* orthorhombic HfCa2O4 in Pbam, #55: DFT (r2SCAN) electron mass (along c) 0.46 m_e, electron mass (along a) 0.84 m_e, electron mass (along b) 1.2 m_e
* monoclinic AlInF4 in C2/m, #12: r²SCAN+rVV10 electron mass (along b) 0.43 m_e, electron mass (at 21° from c) 0.85 m_e, electron mass (at 5° from [101]) 1.1 m_e